Computed values

## α-cristobalite SiO2(101) surface with 4.9 single silanol groups per nm², band of the rock of CH3 bonded to Si (mixed with the motion of the slab's own bonds; the 3rd highest in wavenumber of 3 such; one mode per cell) at the reacting site after the step O-H* + SiMe3(NMe2) → O-SiMe3* + HNMe2, cell area 1.6 nm²
r2SCAN+rVV10 results
remark: such values missed their lab check in r2SCAN+rVV10; the product may have lower forms; less sure, as it couples to atoms that were held
harmonic wavenumber: 678 cm-1